With r2SCAN on r2SCAN+rVV10 geometries, we obtain for an O atom (in ClMoO2; bonded to Mo; one of 2 alike) of the adsorbed product of the step O-H* + MoO2Cl2 → O-MoO2Cl* + HCl on AlN (10-10) face with all top aluminum sites singly occupied by OH and all top nitrogen sites singly occupied by hydrogen (coverage 1.08 per nm²) (remark: the surface is metastable, as it has a lower form; the product may have lower forms) an atoms-in-molecules (AIM) charge on O in the ground state of -0.79 e, a q_Bader(O) with the core hole (hole charge included) of -0.51 e, a Bader electrons gained by the adsorbate upon core-hole creation (overestimates the charge transfer) of 0.28 and a full span of initial-state O 1s XPS shifts within the set of like atoms (highest − lowest) of 0.06 eV. Calculations on a surface O atom (bonded to 2 Al, and to Si of the adsorbate; accepting an H bond from O; 0.2 Å above the adsorbate-free surface's top heavy atom) beside the adsorbed product of the step O-H* + SiPh(OMe)3 → O-SiPh(OMe)2* + MeOH on hydroxylated α-Al2O3(0001), with 15.3 bridging OH per nm² (coverage 0.73 per nm²) with r2SCAN on r2SCAN+rVV10 geometries (remark: the product may have lower forms) yield an atoms-in-molecules (AIM) charge on O in the ground state of -1.63 e and a q_Bader(O) with the core hole (hole charge included) of -0.93 e. Calculations on an O atom (bonded to H and O; donating an H bond to O) of intact adsorbed H2O2 on hydroxyl-covered monoclinic HfO2(-111) with OH densities of 2.3 nm⁻² (terminal) and 2.3 nm⁻² (bridging) (coverage 0.76 per nm²) with r2SCAN on r2SCAN+rVV10 geometries yield an atoms-in-molecules (AIM) charge on O in the ground state of -0.63 e. Calculations on a vacancy on the Hf sublattice in hafnon (hafnium silicate) (charge -4) with r²SCAN yield a mean QTAIM charge q(O) of 4 atoms 2.2 Å from the centre of the defect of -1.44 e, a mean QTAIM charge q(O) of 4 atoms 2.5 Å from the centre of the defect of -1.45 e, a mean QTAIM charge q(Si) of 2 atoms 3.0 Å from the centre of the defect of 3.19 e, a mean QTAIM charge q(Hf) of 4 atoms 3.5 Å from the centre of the defect of 2.71 e and a mean QTAIM charge q(Si) of 2 atoms 3.6 Å from the centre of the defect of 3.17 e. Calculations on an O atom (in C5H3F6O2; bonded to H and C; donating an H bond to O) of reacted hexafluoroacetylacetone (enol) (turned into C5H3F6O2 (with H from the slab, on Si)) on Si0.5Ge0.5(100)-(2×1), with one H on each dimer atom (coverage 0.82 per nm²) with r2SCAN on r2SCAN+rVV10 geometries (remark: one random arrangement of the alloy; other products may be lower) yield an atoms-in-molecules (AIM) charge on O in the ground state of -1.20 e, a q_Bader(O) with the core hole (hole charge included) of -0.71 e and a Bader electrons gained by the adsorbate upon core-hole creation (overestimates the charge transfer) of 0.10. Calculations on an O atom (in CH3O3S; bonded to S, and to 2 La of the surface; accepting an H bond from O) of the adsorbed product of the step OH* + MeSO3H → O3SMe* + H2O on hydroxyl-covered hexagonal La2O3(0001) bearing 10.0 OH groups per square nanometer (coverage 0.83 per nm²) with r2SCAN on r2SCAN+rVV10 geometries (remark: one of several forms of this termination; the surface is metastable, as it has a lower form; the product may have lower forms) yield an atoms-in-molecules (AIM) charge on O in the ground state of -1.41 e. With r2SCAN on r2SCAN+rVV10 geometries, we obtain for an O atom (bonded to O, and to Al of the surface; one of 2 alike) of intact adsorbed O3 on clean Al(111) (coverage 0.91 per nm²) (remark: at best metastable, as a reacted form is lower) an atoms-in-molecules (AIM) charge on O in the ground state of -0.75 e, a q_Bader(O) with the core hole (hole charge included) of -0.56 e and a Bader electrons gained by the adsorbate upon core-hole creation (overestimates the charge transfer) of 0.79. With r²SCAN, we obtain for Al on Si's site next to S on O's site in alpha-quartz SiO2 (P3221) (charge +1) a Bader charge on a single O atom at 3.3 Å from the defect centre of -1.66 e, a Bader charge on a single Si atom at 3.4 Å from the defect centre of 3.23 e, a Bader charge on a single O atom at 3.4 Å from the defect centre of -1.62 e, a Bader charge on a single O atom at 3.5 Å from the defect centre of -1.61 e, a mean QTAIM charge q(O) of 3 atoms 4.1 Å from the centre of the defect of -1.61 e and a Bader charge on a single Si atom at 4.3 Å from the defect centre of 3.21 e. Calculations on an O atom (bonded to C, and to 2 Mo of the surface) of intact adsorbed acetic acid on O(2×1)/Mo(110) with threefold-hollow adsorption at θ_O = 0.5 (coverage 0.89 per nm²) with r2SCAN on r2SCAN+rVV10 geometries yield an atoms-in-molecules (AIM) charge on O in the ground state of -1.27 e, a q_Bader(O) with the core hole (hole charge included) of -0.79 e and a Bader electrons gained by the adsorbate upon core-hole creation (overestimates the charge transfer) of 0.58. With r²SCAN, we obtain for As replacing Ge complexed with a vacancy on the O sublattice in tetragonal germanium dioxide (charge +1) a partial charge q from Bader analysis of one O atom 2.8 Å away from the defect center, the higher in signed value of 2 types there of -1.22 e, a mean QTAIM charge q(O) of 2 atoms 2.9 Å from the centre of the defect of -1.28 e, a mean QTAIM charge q(O) of 2 atoms 3.3 Å from the centre of the defect of -1.27 e, a Bader charge on a single O atom at 3.6 Å from the defect centre of -1.27 e, a Bader charge on a single Ge atom at 3.7 Å from the defect centre of 2.58 e and a Bader charge on a single O atom at 4.5 Å from the defect centre of -1.31 e. With r2SCAN on r2SCAN+rVV10 geometries, we obtain for an O atom (in C5O5W; bonded to C, and to Si of the surface) of reacted W(CO)6 (split into C5O5W (on Si) and CO (on Si)) on bare Si(100), with buckled dimers (p(2×2)) (coverage 0.85 per nm²) (remark: other products may be lower) an atoms-in-molecules (AIM) charge on O in the ground state of -1.36 e, a q_Bader(O) with the core hole (hole charge included) of -0.84 e and a Bader electrons gained by the adsorbate upon core-hole creation (overestimates the charge transfer) of 0.27. With r2SCAN on r2SCAN+rVV10 geometries, we obtain for an O atom (bonded to Mo) of intact adsorbed MoO2Cl2 on clean (100) surface of germanium with p(2×2) ordering of buckled dimers (coverage 0.78 per nm²) an atoms-in-molecules (AIM) charge on O in the ground state of -0.75 e. Calculations on interstitial O next to interstitial O in β-Ga2O3 (C2/m) (charge +2, on the O site with 3 Ga at 1.84 to 1.94 Å) with r²SCAN yield a Bader charge on a single O atom at 2.6 Å from the defect centre of -1.28 e, a Bader charge on a single Ga atom at 2.8 Å from the defect centre of 1.94 e, a mean QTAIM charge q(O) of 2 atoms 2.9 Å from the centre of the defect of -1.28 e, a Bader charge on a single O atom at 3.3 Å from the defect centre of -1.29 e, a mean QTAIM charge q(O) of 2 atoms 3.4 Å from the centre of the defect of -1.30 e and a Bader charge on a single Ga atom at 3.4 Å from the defect centre of 2.00 e. Calculations on Zn replacing Si in sinoite (disilicon dinitride oxide) (charge -2) with r²SCAN yield a Bader charge on a single O atom at 3.4 Å from the defect centre of -1.65 e and a Bader charge on a single N atom at 3.6 Å from the defect centre of -2.33 e. Calculations on an O atom (bonded to 2 Ti at 1.93 to 2.07 Å and 1 Zr at 2.13 Å; 2.0 Å into the monoclinic ZrO2(010) from the electrode's outer plane) in a stack of (010)-oriented monoclinic ZrO2 between two (001)-oriented TiN electrodes with O added at an areal density of 5.5 nm⁻² with r²SCAN (remark: one small model of the interface) yield an oxygen net charge from Bader partitioning of the ground-state density of -1.22 e and an electron gain on the core-hole atom in bands within about 1 eV of the Fermi level of 0.00. With r2SCAN on r2SCAN+rVV10 geometries, we obtain for an O atom (bonded to C, and to Zr of the surface; accepting an H bond from O) of intact adsorbed HCOOH on ZrO2(-111) (monoclinic, hydroxylated, bridging OH at 4.5 nm⁻²) (coverage 0.75 per nm²) (remark: at best metastable, as a reacted form is lower; a bond of the surface opens) an atoms-in-molecules (AIM) charge on O in the ground state of -1.24 e, a q_Bader(O) with the core hole (hole charge included) of -0.72 e and a Bader electrons gained by the adsorbate upon core-hole creation (overestimates the charge transfer) of 0.35. Calculations on a vacancy on the O sublattice in rhombohedral lanthanum aluminate (charge +2) with r²SCAN yield a mean QTAIM charge q(O) of 2 atoms 3.6 Å from the centre of the defect of -1.55 e and a mean QTAIM charge q(O) of 2 atoms 3.8 Å from the centre of the defect of -1.58 e. Calculations on an O atom (in CH3O2S; bonded to S, and to Ti of the surface; one of 2 alike) of reacted MeSO3H (split into CH3O2S (on Ti) and OH (on Ti)) on clean TiN(100) (coverage 0.86 per nm²) with r2SCAN on r2SCAN+rVV10 geometries (remark: other products may be lower) yield an atoms-in-molecules (AIM) charge on O in the ground state of -1.33 e, a q_Bader(O) with the core hole (hole charge included) of -0.79 e, a Bader electrons gained by the adsorbate upon core-hole creation (overestimates the charge transfer) of 0.44 and a full span of initial-state O 1s XPS shifts within the set of like atoms (highest − lowest) of 0.06 eV. With r2SCAN on r2SCAN+rVV10 geometries, we obtain for an O atom (bonded to C) of gaseous carbonyl sulfide (COS) (isolated molecule) an atoms-in-molecules (AIM) charge on O in the ground state of -1.09 e and a q_Bader(O) with the core hole (hole charge included) of -0.60 e. Calculations on O interstitial migration in ruthenium aluminide (Pm-3m, cubic) (at the highest saddle for diffusion in three dimensions, O next to 3 Al and 2 Ru) with r²SCAN yield a q_Bader(O) of -1.49 e and a V_Bader(O) of 9.6 Å^3. Calculations on interstitial H complexed with an O self-interstitial in ordered Hf0.5Zr0.5O2 (Pc, monoclinic) (polar orthorhombic phase, Hf and Zr in alternate (001) planes, charge +1, on the O site with 2 Zr at 2.04 to 2.16 Å and 1 Hf at 2.13 Å, atom: O with 1 O at 1.45 Å, 2 Hf at 2.10 to 2.74 Å and 2 Zr at 2.18 to 2.75 Å, bonded to the defect's own O) with r²SCAN yield a QTAIM atomic charge of O in the ground state of -0.69 e and an O Bader charge variation ΔQ with respect to the perfect lattice of 0.63 e. With r²SCAN, we obtain for Hf replacing In complexed with a Zn-on-Ga antisite defect in IGZO (P2/m, monoclinic) (Ga and Zn ordered in rows, charge 0, on the In site with 6 O at 2.17 to 2.23 Å) a mean QTAIM charge q(O) of 2 atoms 1.3 Å from the centre of the defect of -1.31 e, a Bader charge on a single Zn atom at 1.6 Å from the defect centre of 1.34 e, a mean QTAIM charge q(O) of 2 atoms 2.8 Å from the centre of the defect of -1.31 e, a mean QTAIM charge q(Zn) of 2 atoms 2.9 Å from the centre of the defect of 1.33 e, a mean QTAIM charge q(O) of 2 atoms 3.0 Å from the centre of the defect of -1.29 e and a mean QTAIM charge q(O) of 2 atoms 3.1 Å from the centre of the defect of -1.31 e. Calculations on a surface O atom (bonded to 3 Mg, and to Mg of the adsorbate; level with the adsorbate-free surface's top heavy atom) beside the adsorbed product of the step O-Mg(C5H5)* + H2O → O-Mg(OH)* + CpH (earlier: MgCp2 binds at O-H and loses Cp as CpH) on hydroxylated (111) surface of MgO with a bridging OH coverage of 13.1 nm⁻² (coverage 1.09 per nm²) with r2SCAN on r2SCAN+rVV10 geometries (remark: the product may have lower forms) yield an atoms-in-molecules (AIM) charge on O in the ground state of -1.62 e and a q_Bader(O) with the core hole (hole charge included) of -0.89 e. With r²SCAN, we obtain for interstitial O in Zr (P63/mmc) (most stable site, O next to 6 Zr) a q_Bader(O) of -1.49 e and a V_Bader(O) of 10.2 Å^3. Calculations on Hf replacing Ti in antiferrodistortive strontium titanate (charge 0, atom: O with 1 Ti at 1.93 Å, 1 Hf at 2.03 Å and 4 Sr at 2.65 to 2.95 Å, 2.0 Å from the defect) with r²SCAN yield a QTAIM atomic charge of O in the ground state of -1.34 e and an O Bader charge variation ΔQ with respect to the perfect lattice of -0.03 e. With r2SCAN on r2SCAN+rVV10 geometries, we obtain for an O atom (bonded to H and C; donating an H bond to O) of intact adsorbed acetylacetone (enol) on clean Cu(111) (coverage 1.14 per nm²) an atoms-in-molecules (AIM) charge on O in the ground state of -1.24 e, a q_Bader(O) with the core hole (hole charge included) of -0.78 e and a Bader electrons gained by the adsorbate upon core-hole creation (overestimates the charge transfer) of 0.67. With r²SCAN, we obtain for Ge replacing Zn in zinc oxide (charge +2) a mean QTAIM charge q(O) of 4 atoms 1.8 Å from the centre of the defect of -1.28 e, a Bader charge on a single O atom at 3.2 Å from the defect centre of -1.27 e and a mean QTAIM charge q(Zn) of 12 atoms 3.3 Å from the centre of the defect of 1.28 e. With r2SCAN on r2SCAN+rVV10 geometries, we obtain for an O atom (bonded to 3 Ru of the surface; one of 3 alike) of reacted O3 (split into 3 × O (on Ru)) on clean Ru(0001) (coverage 0.99 per nm²) (remark: other products may be lower) an atoms-in-molecules (AIM) charge on O in the ground state of -0.83 e, a q_Bader(O) with the core hole (hole charge included) of -0.64 e, a Bader electrons gained by the adsorbate upon core-hole creation (overestimates the charge transfer) of 0.81 and a full span of initial-state O 1s XPS shifts within the set of like atoms (highest − lowest) of 0.09 eV. With r2SCAN on r2SCAN+rVV10 geometries, we obtain for an O atom (in C5MoO5; bonded to C; 5.4 Å above the adsorbate-free surface's top heavy atom) of the adsorbed product of the step Mo(CO)6 → Mo(CO)5* + CO on β-Si3N4(0001) surface with 6.0 NH2 and 6.0 NH groups per nm² (coverage 0.67 per nm²) (remark: the product may have lower forms) an atoms-in-molecules (AIM) charge on O in the ground state of -1.16 e, a q_Bader(O) with the core hole (hole charge included) of -0.68 e and a Bader electrons gained by the adsorbate upon core-hole creation (overestimates the charge transfer) of 0.12. Calculations on C replacing O complexed with Ge replacing In in bixbyite indium oxide (Ia-3, cubic) (charge +3, on the In site with 6 O at 2.13 to 2.23 Å) with r²SCAN yield a Bader charge on a single O atom at 2.1 Å from the defect centre of -1.29 e, a mean QTAIM charge q(O) of 2 atoms 2.3 Å from the centre of the defect of -1.27 e, a Bader charge on a single O atom at 2.4 Å from the defect centre of -1.27 e, a Bader charge on a single O atom at 2.6 Å from the defect centre of -1.26 e, a Bader charge on a single In atom at 3.1 Å from the defect centre of 1.88 e and a mean QTAIM charge q(In) of 2 atoms 3.3 Å from the centre of the defect of 1.85 e.